DFT results

At the PBE level, Ti3HfCN3 [No. 160] (ε_biax = +1% in the (0001) plane) shows a N(E) within ~0.2 eV of EF of 0.364 states/eV per atom, a ΔE vs. the undeformed cell of 3.265 meV per atom and an avg. in-plane stress (+ = tension) of 5.196 GPa.
According to PBE, HfZrN2 (hafnium zirconium nitride) [No. 123] (using the HfTiN2 cell parameters) has a N(E) within ~0.2 eV of EF of 0.276 states/eV per atom, an average vF of 11.08 10⁵ m/s, a VRH shear modulus G of 201.6 GPa, an E_Hill of 516.2 GPa, an elastic stiffness coefficient c11 of 651.1 GPa and an elastic stiffness coefficient c12 of 371.6 GPa.
According to r²SCAN, K2CuFeH6 (potassium copper iron hydride) [No. 123] has a N(E) within ~0.2 eV of EF of 0.313 states/eV per atom, a spin polarization near the Fermi level of -68.99 % and a maximum local spin moment of 2.080 μ_B.
At the r²SCAN level, Hf3ZrN4 (hafnium zirconium nitride) [No. 44] shows a N(E) within ~0.2 eV of EF of 0.233 states/eV per atom.